DFT results

DFT-r2SCAN run on Dy2O2S in P-3m1 finished: bulk modulus = 132 GPa
r2SCAN+rVV10 run on Bi3Ba4F4 in I4/mmm, no. 139 finished: maximum on-site magnetic moment = 0.20 Bohr magnetons, saturation magnetization = 0.01 T, absolute value of the spin polarization at EF = 20 %, FM stabilisation energy against the most favourable competing order = 12 meV per magnetic atom
DFT-r2SCAN run on Rh2AlO6 in P42/mnm, no. 136 finished: magnetic moment per atom = 0.00 Bohr magnetons per atom
r2SCAN+rVV10 run on InBi in F-43m finished: calculated density = 7.10 g/cm^3, cohesion energy = 2.64 eV atom⁻¹, D(EF) = 0.022 per eV per atom
DFT-r2SCAN run on AlCu5Si in Cm, no. 8 finished: heat of formation = -0.12 eV atom⁻¹
r2SCAN+rVV10 run on Sb4Se5S in R-3m finished: calculated density = 5.69 g/cm^3, E_hull (compound itself excluded from the hull) = 21 meV atom⁻¹, cohesion energy = 3.05 eV atom⁻¹
DFT-r2SCAN run on Ti2H3Se in P-3m1, no. 164 finished: G = 28 GPa, E = 72 GPa
DFT-r2SCAN run on zinc germanium nitride (ZnGeN2) in I-42d, no. 122, (116) facet (remark: may be polar) finished: surface energy γ = 2.37 J m-2
DFT-r2SCAN run on (100) Sn4Sb surface in I41/a, no. 88 finished: surface energy γ = 0.28 J m-2
r2SCAN+rVV10 run on SnIn3Pt3PdTi4Li3 in Cm, no. 8 finished: heat of formation = -0.71 eV atom⁻¹
optB86b-vdW run on Bi2Mg3Sb2 in R-3m, no. 166 finished: heat of formation = -0.14 eV atom⁻¹
QSGW with the vertex run on GaBP2 in I-42d, no. 122 finished: Eg (QSGW with vertex corrections) = 1.90 eV, minimum vertical gap Eg,dir at the vertex-corrected QSGW level = 2.01 eV
r2SCAN+rVV10 run on bismuth pyrotitanate (Bi2Ti2O7) in Ima2, no. 46 finished: G = 35 GPa, E = 96 GPa
DFT-r2SCAN run on fischesserite (AuAg3Se2), (100) facet finished: surface energy γ = 0.44 J m-2
DFT-r2SCAN run on Ni8CuF24 in P1, no. 1 finished: magnetic moment per atom = 0.27 Bohr magnetons per atom
Meep, on r2SCAN run on Pd3LaO4 in Pm-3n, no. 223 finished: extinction ratio of the wire grid at 193 nm = 26.7 dB, TM transmittance of the wire-grid polarizer at 193 nm = 28 %
DFT-r2SCAN run on Ac2Nb2O7 in Fd-3m finished: heat of formation = -3.21 eV atom⁻¹
r2SCAN+rVV10 run on potassium metavanadate (KVO3) in Pbcm, no. 57, temperature: 300 finished: c-axis phonon thermal conductivity κph at T = 300 K (Boltzmann transport equation, r²SCAN meta-GGA) = 2.14 W/(m K)
DFT-HSE06 run on MgBi4O9 in P2/c, no. 13 finished: volume = 14.3 Å3/atom
r2SCAN+rVV10 run on Mg3H4O in P-3m1, no. 164 finished: bulk modulus = 35 GPa
r2SCAN+rVV10 run on In4As3Se in I-42m finished: calculated Eg = 0.00 eV
r2SCAN+rVV10 run on Pr3Sr2As4Br in P63/mmc, no. 194 (remark: 4f levels left out) finished: calculated Eg = 0.06 eV
r2SCAN with independent particles and HSE06's gap, at 589 nm run on mercurous tungstate (Hg2WO4) in C2/c, no. 15 finished: birefringence Δn at 589 nm for a photon energy below the direct gap = 0.539, refractive index at 589 nm (for photon energies below the direct gap) = 2.47
DFT-r2SCAN run on (10-11) PtMgTeO6 surface in P321, no. 150 (remark: may be polar) finished: surface energy γ = 1.53 J m-2
DFT-r2SCAN run on Al4Ga4Fe17V7 in I4/mmm, no. 139 (remark: the magnetic order is undecided) finished: maximum on-site magnetic moment = 2.52 Bohr magnetons, saturation magnetization = 0.06 T, absolute value of the spin polarization at EF = 6 %, FM stabilisation energy against the most favourable competing order = -63 meV per magnetic atom
DFT-r2SCAN run on indium (In) in P63/mmc, no. 194 finished: G = 6 GPa, E = 16 GPa; vs experiment: In (A6 (tetragonal), I4/mmm): Young's modulus 10.69 GPa; In (face-centred tetragonal, I4/mmm): shear modulus 3.73 GPa
DFT-HSE06 run on MnGe3O8 in Cmmm, no. 65 finished: volume = 9.2 Å3/atom
DFT-r2SCAN run on potassium lutetium tungstate (KLuW2O8) in C2/c, no. 15 finished: magnetic moment per atom = 0.00 Bohr magnetons per atom
Boltzmann equation in PET-MAD, on a structure that the potential relaxed and DFT didn't run on CaSrO2 in R-3m, no. 166, temperature: 300 finished: MLIP-BTE ⟨κ_lat⟩ at 300 K = 8.16 W/(m K), κph at 300 K along the most thermally conductive direction, from the BTE using a machine learning potential (MLP) = 8.35 W/(m K), MLIP-BTE phonon thermal conductivity at 300 K, minimised over all directions = 7.80 W/(m K), ratio of κL along the most conductive direction to that along the least conductive at 300 K (Boltzmann transport, ML interatomic potential) = 1.07, mean lattice contribution to the thermal conductivity at 300 K with all elements monoisotopic (Boltzmann equation, machine-learnt potential) = 8.21 W/(m K), average fractional linewidth Γ/ω at T = 300 K from the phonon BTE with an ML potential = 2.58 %
DFT-r2SCAN run on (141) V2TiB4 surface in Immm, no. 71 finished: surface energy γ = 3.64 J m-2
r2SCAN+rVV10 run on GaRu4Ge3 in P4/mmm, no. 123 finished: G = 73 GPa, E = 198 GPa
DFT-r2SCAN run on ErScZr2Ru4 in P4mm finished: calculated density = 9.55 g/cm^3, E_hull (compound itself excluded from the hull) = 6 meV atom⁻¹, D(EF) = 0.38 per eV per atom